amorphous InGaZnO₄ quenched at 270 K/ps, 96 O atoms, defect-free, quenched sample 8 / r2SCAN (remark: not checked against measurements; a learned potential made the glass) / mean initial-state O 1s binding-energy shift (of the 4 bonded to 1 In, 1 Ga and 2 Zn, relative to the mean of all) 0.35 eV / mean initial-state O 1s binding-energy shift (of the 3 bonded to 1 In and 3 Zn, relative to the mean of all) 0.02 eV